First-principles data

compound & space group & case & method & remark & result \\
\hline
gaseous Al(SiMe3)Cl & - & name: chloro(trimethylsilyl)aluminium & CCSD(T)//ωB97X-D3(BJ) & not checked against measurements & IE_v 6.97 eV; adiabatic ionisation potential (AIP) for forming the rearranged cation 6.00 eV; vertical electron affinity (VEA) 1.16 eV; adiabatic electron affinity (EA_a) 1.62 eV; vertical electron detachment energy of the anion 1.96 eV \\
isolated Ru_ad on Cu(100) with a 1/4 ML Cl adlayer & - & - & r2SCAN+rVV10 & the added element's arrangement is assumed & closest Cl separation at the diffusion saddle point (lowest-barrier hop) 2.35 Å; elevation above the unadsorbed surface's outermost atom at the activated state of the easiest hop -0.01 Å; Bader charge in the transition state (TS) of the easiest hop 0.29 e; unsigned Hirshfeld spin moment of the adatom in the transition state for the easiest hop 2.21 μ_B \\
rutile TiO2 with 1 Dy for Ti and 1 F for O in 8 formula units & - & lowest arrangement found, stress-free, space group Cm, the ideal rutile cell's axes a ≤ b & PBEsol on r2SCAN+rVV10 geometries & this method missed its lab check & ε$_{∞}$ along a 6.15; electronic dielectric constant ε$_{∞}$ along b 6.15; ε^∞_cc 6.95 \\
gaseous RuH(PF3)3⁺ & - & singlet, cation of: hydridotris(trifluorophosphine)ruthenium & ωB97X-D3(BJ) & - & largest P–Ru–P bond angle 168 ° \\
gaseous V(NEtMe)3 & - & name: tris(ethylmethylamido)vanadium & B2GP-PLYP-D3(BJ)//ωB97X-D3(BJ) & the singlet is spin-contaminated, so the true gap is probably about twice this & ΔE(triplet → singlet) excluding zero-point energy 0.45 eV \\
bilayer of WSSe (S-W-Se from the bottom) on MoSSe (Se-Mo-S from the bottom) with its upper layer shifted 1/6 of the cell's long diagonal from AbA AbA stacking & - & sites lettered from the bottom, anions in capitals, strained to a common lattice, AbA BcB is at 1/3 & r2SCAN+rVV10 & not checked against measurements & relative stacking energy (AbA BcB set to zero) 46.01 meV per unit cell; interlayer separation measured between the facing planes of atoms 3.446 Å; electrostatic potential difference (vacuum above minus vacuum below) -11.4 mV \\
amorphous In-Ga-Zn oxide (In:Ga:Zn = 1:1:4) & - & Zn atom (neighbours O at 1.93, 1.96 and 1.97 Å; H at 1.80 Å; nearest metal Zn at 2.88 Å; 1.8 Å from the defect) at an O vacancy holding two H (charge +1; as two H on metals; the missing O was bonded to 1 In and 3 Zn; nearest metals Zn at 1.8 Å, Zn at 1.9 Å, Zn at 2.1 Å, In at 2.6 Å and Ga at 3.2 Å) & HSE06 on r2SCAN geometries & a learned potential made the glass; the isotropic part lacks core polarization; this form is never the stable one in HSE06 & ⁶⁷Zn isotropic hyperfine parameter A$_{iso}$ 15.8 MHz; smallest-magnitude ⁶⁷Zn A-tensor principal component 9.9 MHz; zinc-67 principal hyperfine parameter A of intermediate magnitude 12.4 MHz; largest-magnitude principal component of the zinc-67 hyperfine interaction 25.1 MHz \\
Si & Fd$\bar{3}$m, #227 & ordered substitutional alloy with Ge occupying 1/8 of the Si sites, P$\bar{4}$3m Si$_{7}$Ge cell, zero net charge, [111] tensile loading, transverse and shear stresses relaxed & DFT-r2SCAN & - & true tensile stress σ at ε = 1% 1.86 GPa; true tensile stress σ at ε = 2.5% 4.58 GPa; true tensile stress σ at ε = 5% 8.82 GPa; true tensile stress σ at ε = 7.5% 12.6 GPa; true tensile stress σ at ε = 10% 15.7 GPa; true tensile stress σ at ε = 12.5% 18.2 GPa \\
gaseous Rh(OAc) & - & name: (acetato)rhodium & ωB97M-V//ωB97X-D3(BJ) & a ground state's spin is unsure & Rh 5s character of the added electron's orbital in the geometry-optimised anion 80 %; O 2p character of the added electron's orbital in the geometry-optimised anion 5 %; fraction of the relaxed anion's excess-electron orbital outside the occupied free-atom shells 14 %; r$_{rms}$ (added-electron orbital, anion at its optimized geometry) 2.4 Å \\
PF3 adsorbed on hydroxylated α-Al2O3(0001), with 15.3 bridging OH per nm² & - & coverage 0.73 per nm², intact & rev-vdW-DF2//r2SCAN+rVV10 & not checked against measurements & E$_{slab}$+ads − E$_{slab}$ − E$_{ads}$,free -0.41 eV \\
a-InGaZnO$_{4}$ (cooling rate 3 K/ps) & - & O atom (bonded to 2 Ga and 1 Zn; 2.86 Å from the defect) at an O vacancy (charge 0; the missing O was bonded to 1 In, 1 Ga and 2 Zn; nearest metals Ga at 1.6 Å, Zn at 1.9 Å, Zn at 2.5 Å, In at 2.5 Å and Ga at 3.5 Å) & HSE06 on r2SCAN geometries & such values missed their lab check; a learned potential made the glass & ¹⁷O C_Q 4.39 MHz \\
pristine Al(111) & - & Ti atom (bonded to 4 Cl, and to 4 Al of the surface) of intact adsorbed TiCl4, θ = 0.91 nm⁻² & r2SCAN on r2SCAN+rVV10 geometries & - & net Bader charge of the titanium atom in the ground state 1.50 e; atoms-in-molecules (AIM) charge on Ti with the core vacancy present and its charge counted 1.07 e; number of electrons gained by the adsorbate on core-hole formation from Bader analysis, which overestimates the charge transfer 1.31 \\
the gas-phase dissociative ionization e⁻ + AlF3(SMe2) → AlF3 + Me2S⁺ + 2 e⁻ & - & - & r2SCAN-D4//ωB97X-D3(BJ) & not checked against measurements & thermochemical threshold at 0 K 9.74 eV \\
a single Rh adatom at a B step (with a triangular microfacet), with Mn in every second site of its edge, of Rh(111) & - & - & transition-state theory on RPBE with PBEsol's prefactor & the same calculation in r2SCAN+rVV10 missed its lab check on barriers; the adatom is metastable, as it's lower once it enters or rearranges the surface; the added element's arrangement is assumed & on-terrace surface-diffusion hopping rate per path at 25 °C 1.4e+09 s⁻¹; on-terrace surface-diffusion hopping rate per path at 100 °C 6.3e+09 s⁻¹; on-terrace surface-diffusion hopping rate per path at 250 °C 3.4e+10 s⁻¹; on-terrace surface-diffusion hopping rate per path at 400 °C 8.6e+10 s⁻¹ \\
gas-phase reaction InH2(SiH3) → InH + SiH4 & - & - & r2SCAN-D4//PBE0-D3(BJ) & not checked against measurements & one-step enthalpic barrier at 298 K 128.1 kJ mol⁻¹ \\
gas-phase reaction Ti(OEt)4 + H2S → Ti(OEt)3(SH) + EtOH & - & - & ωB97M(2)//PBE0-D3(BJ) & not checked against measurements & molar enthalpy of reaction, Δ_rH_m, at 298 K 28.2 kJ mol⁻¹ \\
1T-HfS$_{2}$ & P$\bar{3}$m1, #164 & indium substituting for hafnium (In$_{\mathrm{Hf}}$) & r2SCAN+rVV10 & - & nearest-neighbour In–S distance, charge state -1 2.61 Å; displacement of In from the lattice site in charge state -1 0.00 Å \\
3C-SiC (F-43m) with As on 0.926% of the C sites (4.5×10²⁰ cm⁻³) & - & periodic array of neutral dopants, at the undoped r2SCAN lattice, no spin-orbit coupling & LAK on r2SCAN geometries & not checked against measurements & number of free electrons donated by each dopant atom 1 \\
gas-phase DEA reaction WCl(OH) + e⁻ → W(OH) + Cl⁻ & - & - & CCSD(T)//ωB97X-D3(BJ) & not checked against measurements; a ground state's spin is unsure & thermochemical threshold at 0 K 1.25 eV \\
vacant O site in amorphous In–Ga–Zn oxide (In:Ga:Zn = 2:1:3) & - & 162-atom supercell, sample 5, E$_{F}$ at the CBM, referenced to ½O$_{2}$ & HISS & a learned potential made the glass; not checked against measurements & formation energy of the energetically most favourable site, charge +2 2.67 eV; formation energy of the energetically most favourable site, charge 0 2.64 eV \\
C & Fd-3m & interstitial H, charge 0, spin 1/2, about D3d symmetry, nucleus: C with 1 H at 1.13 Å and 3 C at 1.48 to 1.49 Å, with the most spin, mean of 2 alike & DFT-HSE06 & - & smallest-magnitude principal component of the carbon-13 HFC tensor 77.0 MHz; principal ¹³C hyperfine coupling constant of intermediate magnitude 77.0 MHz; A(¹³C) principal value (largest in magnitude) 233 MHz; part of the ¹³C hyperfine constant a$_{iso}$ due to core-electron spin polarization -61.8 MHz \\
rupture of the silicon–oxygen bond of the low-k organosilicate model compound Si(CH$_{3}$)$_{3}$-OSiH$_{3}$ by the H$_{2}$F$_{3}$⁻ anion in an aqueous medium & - & with 3 extra explicit water molecules and 1 M etchant, via an associative route other than the lowest route identified & PBE0-D3(BJ)/SMD//B3LYP-D4 & this method missed its lab check & ΔG‡(25 °C, largest rise from reactants or any earlier minimum) 88.8 kJ mol⁻¹ \\
uncoated TiN(100) substrate & - & ordered monolayer of the amine C6H7N (R-NH2 → RNH2*, R = phenyl), packing density 3.2 molecules/nm², 2 per supercell & rev-vdW-DF2 & not checked against measurements & per-molecule reaction energy ΔE$_{r}$ (from the uncoated surface and gaseous reactant, ΔE$_{r}$ < 0 favorable) -1.19 eV; grafting energy per unit area from the vapour onto the ungrafted surface (negative = favourable) -3.8 eV/nm²; substrate work function before coating 3.18 eV \\
0.50 ML O/Mo(110) in the (2×1) phase (3-fold hollow sites) & - & reaction Ru(dmbd)(CO)3 → C9H9O3Ru* + H* (by C-H scission, on the surface's metal atoms; Ru(dmbd)(CO)3 = tricarbonyl(2,3-dimethylbutadiene)ruthenium), 1.12 nm² surface unit cell & r2SCAN+rVV10 & this method missed its lab check on barriers; includes a rearrangement of the surface & activation energy from the adsorbed state 1.85 eV \\